| formula | case | method | remark | log10 of the site-normalized net reaction rate in s⁻¹ at 150 °C, with competing channels neglected | log10 of the site-normalized net reaction rate in s⁻¹ at 250 °C, with competing channels neglected | log10 of the site-normalized net reaction rate in s⁻¹ at 350 °C, with competing channels neglected | log10 of the site-normalized net reaction rate in s⁻¹ at 450 °C, with competing channels neglected |
|---|---|---|---|---|---|---|---|
| methylated amorphous SiO2 (a model of SiOCH), with 2.8 Si-CH3 and 1.4 OH per nm², carrying the product of O-H* + Ru(tmm)(CO)3 → O-Ru(CO)3(tmm·H)* | reaction Ru(CO)3(tmm·H)* + H2 → Ru(CO)2(tmm·H)(H2)* + CO, 1.45 nm² supercell, gas pressure 10 Pa | transition-state theory on optB88-vdW//r2SCAN+rVV10 | not checked against measurements; a lower path may exist; one patch of a glass that a learned potential made; the precursor's own reaction is doubtful; the slab may have a lower form; with estimated vibrations | -16.0 | -12.4 | -10.0 | -8.2 |